{"compound": "a-InGaZnO4 obtained at a quenching rate of 270 K ps⁻¹", "system": "O atom (bonded to 1 In and 3 Zn; 2.79 Å from the defect) at an O vacancy holding one H (charge -1; as H on metal; the missing O was bonded to 2 In, 1 Ga and 1 Zn; nearest metals Ga at 1.8 Å, Zn at 1.9 Å, In at 2.3 Å, In at 3.5 Å and In at 3.6 Å)", "method": "LAK on r2SCAN geometries", "remark": "such values missed their lab check; a learned potential made the glass; metals trap two of the electrons, and in HSE06 such forms are almost never as stable as charge +1; includes a lasting rearrangement of the glass; the sign means little, as η is near 1", "electric quadrupole coupling constant C_Q of the O-17 nucleus [MHz]": 2.65}